When Zn2Co2N (P4/mmm) is calculated with r2SCAN meta-GGA, the volume is 11 Å^3/atom.
We ran rVV10 on WSeTe (Pm) and found that its volume is 24 Å^3/atom.
When monoclinic ordered WSe0.25Te1.75 (Cm) (-0.8% [001] uniaxial strain) is calculated with DFT-LDA, the calculated bandgap is 0.8 eV.
When tetragonal SrAl3Si (I4mm) is calculated with PET-MAD-S 1.6 (machine-learned potential), the polycrystalline shear modulus in the Voigt-Reuss-Hill approximation is 30.99 GPa, the E_Hill is 79.73 GPa, the stiffness matrix element C11 is 84.89 GPa, the stiffness matrix element C12 is 46.28 GPa, the stiffness matrix element C13 is 47.68 GPa and the stiffness matrix element C33 is 112.3 GPa.